Computed values

Compound	Symmetry	Case	Method	Remark	Result
alpha-Si3N4	P31c	Ge on Si's site, on the 6c site with 4 N neighbours at a mean 1.74 Å	DFT-HSE06	a charge may not be stable; the carriers may be the host's own; the host's gap may be too narrow	charge-state transition level (2-/4-) referenced to the VBM 5.93 eV; charge-state transition level (2-/4-) under the CBM 0.20 eV
diamond cubic Si	Fd-3m	N on Si's site next to interstitial C, net spin 0 μB at charge +1 and 1 μB at charge 0	DFT-HSE06	-	charge-state transition level (1+/0) referenced to the VBM 0.44 eV; charge-state transition level (1+/0) under the CBM 0.70 eV
alpha-Al2O3	-	Hf-for-Al substitution adjacent to a Ge-for-Al substitution, ground-state configuration in each charge state	DFT-r2SCAN	not checked against measurements	charge-state transition level (0/1-) referenced to the VBM 5.92 eV; pressure derivative of the (0/-1) level position above the valence-band maximum 22 meV/GPa; pressure coefficient of the depth of the (0/-1) charge transition level below the conduction band edge 27 meV/GPa
rutile TiO2	P42/mnm	Ni on Ti's site, net spin 1 μB at charge +1 and 0 μB at charge 0	DD-r2SCAN	one charge is never the lowest (negative U); the spin is unsure; the same atoms are lower as another defect; depends on the cell's size; the host itself traps this carrier about as well	charge-state transition level (1+/0) referenced to the VBM 0.46 eV; charge-state transition level (1+/0) under the CBM 3.02 eV
HfZrO4	Pc, monoclinic	La-for-Hf substitution adjacent to a F-for-O substitution, atomically ordered alloy, global-minimum geometry for each charge state q	DFT-HSE06	its two charges lie on unlike sites or axes; not checked against measurements	charge-state transition level (0/1-) referenced to the VBM 5.28 eV; pressure derivative of the (0/-1) level position above the valence-band maximum 16 meV/GPa; pressure coefficient of the depth of the (0/-1) charge transition level below the conduction band edge -5 meV/GPa
HfO2	Pca21	Y on Hf's site	DD-RSH-CAM	this method missed its lab check	charge-state transition level (1+/1-) referenced to the VBM 1.46 eV
MgAl2O4 spinel	Fd-3m, cubic	Re-for-Al substitution	DFT-HSE06	spin-orbit coupling matters here, and is left out; less sure for a partly filled d or f shell; a charge may not be stable; the host's gap may be too narrow	charge-state transition level (1-/2-) referenced to the VBM 6.89 eV; charge-state transition level (1-/2-) under the CBM 0.30 eV
zircon (ZrSiO4)	-	W-for-Si substitution	G₀W₀@r2SCAN + r2SCAN relaxation energies	spin-orbit coupling matters here, and is left out; less sure for a partly filled d or f shell; an unsure finite-size correction; the carriers may be the host's own; a charge may not be stable; the host's gap may be too narrow; not converged with the cell's size; not checked against measurements	charge-state transition level (3-/4-) referenced to the VBM 6.34 eV
zircon-type HfSiO4	-	P-for-Si substitution adjacent to a F-for-O substitution, ground-state configuration in each charge state	DD-r2SCAN	the pair may not be bound; not checked against measurements	charge-state transition level (2+/0) referenced to the VBM 4.70 eV; pressure derivative of the (+2/0) level position above the valence-band maximum 3 meV/GPa; pressure coefficient of the depth of the (+2/0) charge transition level below the conduction band edge 21 meV/GPa
cubic BAs	-	Ti-for-B substitution, M_tot = 0 μ_B at q = +1, M_tot = 1 μ_B at q = 0, metastable state at q = +1	DFT-r2SCAN	this method missed its lab check	charge-state transition level (1+/0) referenced to the VBM 0.22 eV; charge-state transition level (1+/0) under the CBM 1.15 eV
hexagonal La2O3	P-3m1, trigonal	Co at an interstitial site	r2SCAN with HSE06 band edges	a lower state may be missing; less sure for a partly filled d or f shell; r2SCAN misplaces the host's 4f levels; an unsure finite-size correction; the host's gap may be too narrow	charge-state transition level (4+/3+) referenced to the VBM 0.73 eV; charge-state transition level (4+/3+) under the CBM 4.55 eV
rhombohedral BaTiO3	R3m	Pt on Ti's site	DD-RSH-CAM	spin-orbit coupling matters here, and is left out; less sure for a partly filled d or f shell; the carriers may be the host's own; a charge may not be stable	charge-state transition level (4+/2+) referenced to the VBM 1.05 eV; charge-state transition level (4+/2+) under the CBM 4.14 eV
hexagonal GeO2	-	Li-for-Ge substitution	DD-RSH-CAM	not converged with the cell's size; the host's gap may be too wide	charge-state transition level (3+/2+) referenced to the VBM 3.18 eV; charge-state transition level (3+/2+) under the CBM 5.20 eV
sinoite (Si2N2O)	-	C-for-N substitution, N↑ − N↓ equivalent to 1 μB at q = 0 and 0 μB at q = -1	DFT-HSE06	-	charge-state transition level (0/1-) referenced to the VBM 2.66 eV; charge-state transition level (0/1-) under the CBM 3.93 eV
wurtzite AlN	P6_3mc, hexagonal	S-for-N substitution adjacent to a C-for-N substitution, ground-state configuration in each charge state	DFT-r2SCAN	the pair may not be bound; one charge would lose its carrier to a band; not checked against measurements	charge-state transition level (2+/1+) referenced to the VBM -0.27 eV; pressure derivative of the (+2/+1) level position above the valence-band maximum 9 meV/GPa; pressure coefficient of the depth of the (+2/+1) charge transition level below the conduction band edge 33 meV/GPa
Nb on W's site beside Cl on S's site in free-standing monolayer 2H-WS2	-	-	r2SCAN+rVV10 with spin–orbit coupling	such values missed their lab check	charge-state transition level (0/1-) referenced to the VBM 2.01 eV; charge-state transition level (0/1-) under the CBM -0.30 eV; CTL (0/-1) w.r.t. vacuum -3.71 eV
4H-SiC	P63mc	N on C's site next to a vacancy of C, on the hexagonal site of C and the quasi-cubic site of C, net spin 0 μB at charge +3 and 1 μB at charge +2, in a metastable form at charge +2	HISS	the pair isn't bound at some charges; this method missed its lab check	charge-state transition level (3+/2+) referenced to the VBM 1.52 eV; charge-state transition level (3+/2+) under the CBM 2.16 eV
wurtzite GaN	P63mc	Sc on Ga's site next to interstitial N, in its lowest form at each charge	DFT-HSE06	not checked against measurements	charge-state transition level (1+/0) referenced to the VBM 1.39 eV; pressure derivative of the (+1/0) level position above the valence-band maximum -10 meV/GPa; pressure coefficient of the depth of the (+1/0) charge transition level below the conduction band edge 48 meV/GPa
monoclinic ZrO2	P21/c	interstitial B	r2SCAN with HSE06 band edges	a lower state may be missing; the host's gap may be too narrow	charge-state transition level (1-/3-) referenced to the VBM 4.67 eV; charge-state transition level (1-/3-) under the CBM 0.54 eV
substitutional Si on the S site in freestanding GaS monolayer	-	-	DFT-HSE06	such values missed their lab check	charge-state transition level (1-/2-) referenced to the VBM 3.25 eV; charge-state transition level (1-/2-) under the CBM -0.01 eV; CTL (-1/-2) w.r.t. vacuum -3.52 eV
3R-MoS2	R3m, rhombohedral	Sc-for-Mo substitution	DFT-HSE06	less sure for a partly filled d or f shell; a charge may not be stable; not checked against measurements	charge-state transition level (2-/3-) referenced to the VBM 1.21 eV; charge-state transition level (2-/3-) under the CBM 0.09 eV
rutile SnO2	P4_2/mnm, tetragonal	Co-for-Sn substitution, M_tot = 3 μ_B at q = 0, M_tot = 4 μ_B at q = -1, metastable state at q = 0	DFT-HSE06	a lower electronic state was found	charge-state transition level (0/1-) referenced to the VBM 0.82 eV; charge-state transition level (0/1-) under the CBM 2.04 eV
W interstitial in a-GeS2	-	ground-state site in each structural model, averaged over models	PBEsol on r2SCAN geometries	not checked against measurements; a learned potential made the glass; the guest binds to a flaw of the glass in some cells; charge or spin leaves the guest in some cells; an electronic state is unsure	charge-state transition level (1+/0) referenced to the VBM 0.08 eV
F on Se's site in free-standing monolayer GeSe (puckered)	-	-	DFT-HSE06	such values missed their lab check	charge-state transition level (1+/0) referenced to the VBM 0.82 eV; charge-state transition level (1+/0) under the CBM 1.08 eV; CTL (+1/0) w.r.t. vacuum -4.29 eV
GeSi3	P-4m2, tetragonal	Ce-for-Si substitution, ordered alloy, host site 2g (neighbors: 2 × Si, 2 × Ge, ⟨d⟩ = 2.38 Å)	DFT-HSE06	less sure for a partly filled d or f shell; a charge may not be stable; this method missed its lab check	charge-state transition level (1+/0) referenced to the VBM 0.43 eV; charge-state transition level (1+/0) under the CBM 0.48 eV; charge-state transition level (0/1-) referenced to the VBM 0.50 eV; charge-state transition level (0/1-) under the CBM 0.41 eV
c-BN	-	Si at an interstitial site	G₀W₀@r2SCAN + r2SCAN relaxation energies	a lower state may be missing; the guest may have taken a host atom's site; an unsure finite-size correction; the host's gap may be too narrow; not converged with the cell's size; not checked against measurements	charge-state transition level (4+/2+) referenced to the VBM 1.75 eV; charge-state transition level (2+/1+) referenced to the VBM 3.03 eV
an adatom of Ni on free-standing monolayer WSe2 (2H) under 2% biaxial compression	-	-	dielectric-dependent range-separated hybrid r2SCAN	such values missed their lab check	charge-state transition level (1+/0) referenced to the VBM 0.45 eV; charge-state transition level (1+/0) under the CBM 2.21 eV; CTL (+1/0) w.r.t. vacuum -5.24 eV
Ta dissolved interstitially in low-k organosilicate glass (SiCOH) with two CH3 groups for every three Si	-	ground-state site in each structural model, averaged over models	HSE06 on r2SCAN geometries	not checked against measurements; the glass is a bond-switching model	charge-state transition level (2+/1+) referenced to the VBM 2.31 eV; charge-state transition level (1+/0) referenced to the VBM 4.02 eV
wurtzite ZnO	-	H at an interstitial site adjacent to a Sn-for-Zn substitution, M_tot = 0 μ_B at q = +3, M_tot = 1 μ_B at q = +2, metastable state at q = +3	HISS	one charge is never the lowest (negative U); the pair isn't bound at some charges; this method missed its lab check	charge-state transition level (3+/2+) referenced to the VBM 2.28 eV; charge-state transition level (3+/2+) under the CBM 1.18 eV
B-Nb2O5	C2/c	interstitial Ar	DFT-HSE06	a lower state may be missing; the carriers may be the host's own; the host's gap is unsure; the guest may have taken a host atom's site; this method missed its lab check	charge-state transition level (4+/3+) referenced to the VBM 0.57 eV; charge-state transition level (4+/3+) under the CBM 3.52 eV; charge-state transition level (3+/0) referenced to the VBM 1.90 eV; charge-state transition level (3+/0) under the CBM 2.18 eV
sphalerite ZnSe	-	Pd-for-Zn substitution	DFT-HSE06	less sure for a partly filled d or f shell; the host's gap may be too narrow	charge-state transition level (1+/0) referenced to the VBM 0.30 eV; charge-state transition level (1+/0) under the CBM 2.12 eV; charge-state transition level (0/1-) referenced to the VBM 1.29 eV; charge-state transition level (0/1-) under the CBM 1.14 eV
ZnInGaO4	R3m, rhombohedral	Pt-for-Ga substitution	DFT-HSE06	not converged with the cell's size; spin-orbit coupling matters here, and is left out; less sure for a partly filled d or f shell; a charge may not be stable; the host's gap may be too narrow	charge-state transition level (2+/1+) referenced to the VBM 0.04 eV